Crystal & Symmetry & Case & Functional & Remark & Result \\
\hline
In-Ga-Zn oxide (amorphous, 1:3:6 metal atomic ratio) & - & Zn atom (neighbours O at 1.88, 1.92, 2.00 and 2.00 Å; nearest metal Ga at 2.81 Å; 4.59 Å from the defect) at an O vacancy (charge +1; the missing O was bonded to 2 Ga and 1 Zn; nearest metals Ga at 1.6 Å, Ga at 1.8 Å, Zn at 2.5 Å, Ga at 3.4 Å and Zn at 3.5 Å) & r²SCAN & a learned potential made the glass; this form is never the stable one in HSE06 & spin-up minus spin-down s-electron count in the atomic PAW sphere 0.001 electrons; spin-up minus spin-down p occupancy of the atom's PAW sphere 0.003 electrons; d-projected spin population within the atomic PAW sphere 0.003 electrons \\
reaction SiCl* → Cl* + Si* on Si-terminated ZrSi2(021) (axes c < a < b) & - & - & rev-vdW-DF2 & - & d(Si–Cl) at the transition state for the bond being cleaved 2.58 angstrom; abs(ν$_{imag}$) at the TS, rigid slab 115 cm^-1; transition-state net Bader charge of the adsorbate -0.46 e; ZPVE correction to the forward barrier height -0.02 eV \\
low-cristobalite SiO$_{2}$(101) (single-silanol coverage: 4.9 nm⁻²) & - & band of the bend of OH bonded to Hf (mixed with the Hf-O stretch of OH bonded to Hf; bend of OH bonded to Hf and Si; one mode per cell) at the reacting site after the step Hf-O-H* + SiCl4 → Hf-O-SiCl3* + HCl (earlier: HfCl4 binds at O-H and loses Cl as HCl, then H2O replaces the grafted group's Cl with OH, releasing HCl (three times)), cell area 1.6 nm² & rev-vdW-DF2 & such values missed their lab check in r2SCAN+rVV10; the product may have lower forms; less sure, as it couples to atoms that were held & vibrational frequency in the harmonic approximation 501 cm^-1 \\
methyl-terminated OSG (SiCOH) with Me/Si = 1.0 (Si$_{22}$C$_{22}$O$_{33}$H$_{66}$ cell) & - & reaction Si-O + HCl → Si-Cl + H-O of one molecule with one Si-O bond, attack at the Si of one SiO3C1 unit, 1.63 Å bond taken as typical, leaving O shared by 2 Si with a bridging angle of 145° & rev-vdW-DF2 on r2SCAN+rVV10 geometries & the same calculation in r2SCAN+rVV10 missed its lab check on reaction energies; the glass is a bond-switching model & energy of reaction from the separated gas molecule and glass, negative when energetically favored 0.10 eV \\
amorphous Si4O5N2 & - & reaction Si-N + HF → Si-F + H-N of one molecule with one Si-N bond, at one 1.73 Å bond picked as typical, with the attacked Si bonded to 2 O and 2 N, and the leaving N to 3 Si at angles of 131° and 131° to the bond & transition-state theory on r2SCAN+rVV10 & not checked against measurements; a learned potential made the glass; the highest of 2 saddles; rough, as the saddle's unstable mode wasn't resolved; the attacked bond doesn't fully break; a higher saddle may lie on the way; no tunnelling or back reaction & pre-exponential factor including the ZPE term at 25 °C (log10 of the value in s⁻¹) 11.8; log₁₀ of the elementary-step rate constant in s⁻¹ once the molecule has reached the bond, at 400 °C 2.1; log₁₀ k$_{eff}$ (effective rate per bond in s⁻¹, equilibrium with 1 bar gas, 400 °C) -1.0; pre-exponential factor including the ZPE term at 400 °C (log10 of the value in s⁻¹) 11.7; log₁₀ of the elementary-step rate constant in s⁻¹ once the molecule has reached the bond, at 900 °C 6.1; log₁₀ k$_{eff}$ (effective rate per bond in s⁻¹, equilibrium with 1 bar gas, 900 °C) 1.6 \\
H$_{3}$PO$_{4}$-assisted Si(NHSiH$_{3}$)$_{2}$(OH)-NHSiH$_{3}$ + H2O reaction (aqueous Si–N cleavage, silicon nitride cluster model) & - & with 3 extra explicit water molecules and 1 M etchant, via an associative route & r2SCAN-D4/SMD//B3LYP-D4 & this method missed its lab check & Gibbs free energy of the third intermediate (adduct) relative to the separated reactants at 25 °C 25.2 kJ mol⁻¹; G(TS4) − G(separated reactants) at 25 °C (TS4 involving 2 H transfers) 21.5 kJ mol⁻¹; ΔG(INT4) vs. separated reactants (adduct, 25 °C) 15.9 kJ mol⁻¹; Gibbs free energy of the fifth intermediate (adduct) relative to the separated reactants at 25 °C 3.2 kJ mol⁻¹; Gibbs free energy of TS6 (Si-N bond cleavage) relative to the separated reactants at 25 °C 21.4 kJ mol⁻¹; ΔG(separated reactants → product complex) at 25 °C -25.2 kJ mol⁻¹ \\
low-density amorphous structure of InGaZnO$_{4}$ at 5.24 grams per cubic centimetre & - & O atom (bonded to 2 In and 1 Zn; 3.31 Å from the defect) at an O vacancy (charge 0; the missing O was bonded to 1 Ga and 2 Zn; nearest metals Ga at 1.4 Å, Zn at 1.6 Å, Zn at 2.4 Å, Zn at 3.2 Å and In at 3.5 Å) & r²SCAN & not checked against measurements; a learned potential made the glass; with the core hole its sign may differ & initial-state contribution to the O 1s binding energy shift from the average over O atoms in the defect-free film 0.12 eV; initial-state O 1s core-level binding energy shift relative to the same atom in the defect-free structure 0.29 eV \\
Ge(100)-(2×1), with one OH and one H on each dimer, and every OH on the same side of the row & - & band of the umbrella of CH3 bonded to N (3 modes per cell) at the reacting site after the step O-H* + Hf(NEtMe)4 → O-Hf(NEtMe)3* + HNEtMe, 1.3 nm² cell & GGA-PBEsol & not checked against measurements; the product may have lower forms & integrated IR absorption intensity per cell, polarised along the surface normal 0.1 km/mol \\
clean Ru(0001) surface & - & bis(ethylcyclopentadienyl)ruthenium adsorbed on a full inhibitor layer of N,N-dimethylaniline (bound by PhNMe2 → C8H10N* + ½ H2; 1.9 per nm²), less one molecule per cell,, 1.57 nm² supercell & rev-vdW-DF2//r2SCAN+rVV10 & not checked against measurements & adsorption energy of the intact molecule, negative when bound -0.88 eV \\
diamond cubic Si & Fd-3m & In on Si's site next to interstitial O, charge 0, spin 1/2, about Cs symmetry, nucleus: Si with 4 Si at 2.35 to 2.37 Å, 3.73 Å from the atom with the most spin, mean of 2 alike & DD-PBE0 on HSE06 geometries & the isotropic part lacks core polarization & A$_{iso}$(²⁹Si) -17.1 MHz; anisotropic part b of the silicon-29 hyperfine interaction (where A∥ = a + 2b) -4.38 MHz \\
interstitial O at the Σ7 (321)[-111] symmetric tilt grain boundary in CsCl-type NiAl & - & A = 0.92 nm² per solute & GGA-PBEsol & not checked against measurements & energy of the solute at its most stable segregation site minus that at an interstitial site in bulk NiAl -1.33 eV \\
Mn-for-Si substitution at the (110) twin boundary of MnP-structure NiSi & - & with 1.47 solute atoms per square nanometre & r2SCAN + Landauer transport & this method missed its lab check on pure metals' clean boundaries; what a magnetic solute adds depends strongly on the functional; may not be converged & solute contribution to the specific grain boundary resistance 0.14 fΩ m²; Sharvin-corrected specific resistance 1.32 fΩ m²; 1 − T̄ (T̄ = mean electron transmission probability) 44.3 %; Landauer conductance divided by cross-sectional area 0.3370 ×10¹⁵ S/m² \\
metal–insulator–metal stack of o-Hf$_{0.5}$Zr$_{0.5}$O$_{2}$ with W(001) as both electrodes & - & model's only W atom bonded to eight W and two Hf in the electrode in a stack & PBEsol on r2SCAN geometries & atoms' shifts narrowly missed their lab check; one small model of the interface & initial-state W 4f core-level shift relative to the average line inside the electrode -0.25 eV \\
second transition state in the aqueous cleavage of the Si-O bond of Si(OH)3-OTi(OH)3 (a cluster model of a silicate of Ti) by H3PO4 & - & 3 further explicit waters, etchant at 1 mol/L, associative path; at this point: H transfer & B3LYP-D4/C-PCM & - & Si–O(leaving group) distance 1.826 angstrom; absolute value of the imaginary frequency 688 cm^-1 \\
a free-standing (110) film of 8 cation layers cut from polar orthorhombic (Pca21) ZrO2 & - & polar axis c, 2×1 cell, bare & one-shot HSE06 on r2SCAN+rVV10 orbitals and geometries & not checked against measurements; the k-mesh can miss a band edge & ionisation potential averaged over the two faces 6.58 eV; EA (average of both surfaces) 1.40 eV; computed bandgap energy (counting any surface states) 5.18 eV \\
thermal ALD of Ir on Ir(211) from Ir(CH2CHCHCH2)Cp, then H2O & - & doses: 10 Pa for 2 s then 100 Pa for 10 s, with 5 s purges & a mean-field microkinetic model on r2SCAN+rVV10//rev-vdW-DF2 (worse than guessing on published processes) & this model missed its lab check; every site acts as a step edge in the model; the precursor already loosens a ligand as it lands; the model has no sink for the precursor's carbon, so any that stays limits growth; no growth of Ir, with solid C favoured; that may be false, as this functional puts deposition too far uphill; not yet steady & net growth per cycle (GPC) of Ir at 100 °C 0.00 atoms/nm² \\